First-principles data

lithium bismuthate (LiBiO₃) (R-3c) by PW91 → computed E_gap 0.74 eV [experimental value: LiBiO3 (Pccn): optical gap 1.63 eV (diffuse reflectance)]